Relaxed structures from a DFT study of the etch step (*O)HfF3 + HF(g) + H2O(g) → *OH + HfF4(g) + H2O(g) (HF breaking the last Hf-O back bond, with H2O as the proton's relay; once the site has reacted with 2 HF; Hf in place of the reacting Si atom; the site also has a dative bond to *OH) on α-cristobalite SiO2(101) with 4.9 single silanols per nm²

They can include metastable forms, forms that only their symmetry keeps from distorting, and reference structures, such as a clean host or a free molecule. Many lattices were held, and may come from another functional. Learned potentials proposed many of the starting structures, and made any amorphous part.

A slab (3 F, 17 H, 1 Hf, 63 O and 31 Si atoms), relaxed in r2SCAN+rVV10 with the first 40 atoms held:
115
Lattice="12.8567 0 0 -2.0524 12.6918 0 0 0 25" pbc="T T F"
H 7.08 2.814 6
H 3.353 5.987 6
H -0.375 9.16 6
H 8.755 12.333 6
H 1.73 0.184 6.474
H 10.859 3.357 6.474
H 7.132 6.53 6.474
H 3.405 9.703 6.474
O 5.86 1.102 7.332
O 2.133 4.275 7.332
O 11.262 7.448 7.332
O 7.535 10.621 7.332
Si 6.589 2.542 7.355
Si 2.862 5.715 7.355
Si -0.866 8.888 7.355
Si 8.264 12.061 7.355
Si 2.254 0.295 7.843
O 9.267 0.518 7.774
Si 11.383 3.467 7.843
O 5.539 3.691 7.774
Si 7.656 6.64 7.843
O 1.812 6.864 7.774
Si 3.929 9.813 7.843
O 10.941 10.037 7.774
O 0 2.816 7.898
O 9.129 5.989 7.898
O 5.402 9.162 7.898
O 1.675 12.335 7.898
Si 5.232 0.017 8.345
O 2.383 1.84 8.29
Si 1.505 3.19 8.345
O 11.512 5.013 8.29
Si 10.634 6.363 8.345
O 7.785 8.186 8.29
Si 6.907 9.536 8.345
O 4.058 11.358 8.29
O 7.806 2.577 8.414
O 4.078 5.75 8.414
O 0.351 8.923 8.414
O 9.481 12.096 8.414
Si 9.103 1.718 8.844
Si 10.777 11.236 8.846
O 10.408 2.667 8.872
Si 5.378 4.891 8.85
O 6.676 5.853 8.862
Si 1.651 8.064 8.857
O 2.953 9.026 8.864
O -0.773 12.187 8.865
O 5.279 0.611 9.839
O 1.574 3.878 9.804
O 10.666 7.047 9.804
O 6.897 10.179 9.835
O 8.915 1.1 10.35
O 5.221 4.268 10.328
O 10.515 10.657 10.324
O 1.484 7.485 10.353
H 5.31 11.921 10.935
O 0.258 2.185 11.231
Si 4.65 0.489 11.33
Si 0.967 3.638 11.276
O 9.202 5.468 11.252
Si 10.037 6.851 11.274
Si 6.367 9.967 11.343
O 5.504 8.619 11.447
O 1.895 11.727 11.466
O 3.578 1.684 11.556
O -0.093 4.802 11.623
O 9.052 8.075 11.634
O 5.414 11.305 11.677
Si 9.616 1.459 11.764
Si 5.767 4.496 11.838
O -0.241 10.152 11.798
Si -1.694 10.842 11.797
O 11.05 0.77 11.94
Si 2.015 7.687 11.877
O 9.724 3.035 12.017
O 7.246 3.869 12.036
O 5.887 6.075 12.144
O 3.485 7.047 12.059
O -1.486 12.409 12.138
Si 12.598 1.088 12.3
Si 8.77 4.324 12.309
O 2.143 9.252 12.257
O 5.854 0.672 12.372
O 2.128 3.689 12.402
O 11.231 6.822 12.357
Si 5.02 7.405 12.431
O 7.561 10.052 12.408
Si 1.208 10.572 12.385
Si 3.432 2.789 12.742
Si -0.324 5.951 12.749
O 4.74 3.737 12.828
O 0.974 6.909 12.842
Si 8.878 9.18 12.816
O 10.168 10.149 12.861
O 8.665 0.802 12.962
Hf 4.82 12.32 13.698
O -0.141 1.675 13.809
O 8.937 4.805 13.84
H 8.925 1.104 13.853
O 0.987 11.042 13.906
O 5.304 7.79 13.971
F 5.044 10.427 14.091
H 0.718 1.572 14.241
O 3.106 2.079 14.166
H 9.823 5.022 14.162
O -0.722 5.277 14.174
H 5.109 8.707 14.228
O 8.699 8.524 14.274
H 1.731 11.439 14.389
H 3.757 1.47 14.537
H -0.185 4.549 14.503
H 7.879 8.051 14.461
F 3.16 12.327 14.738
F 7.74 0.506 15.185
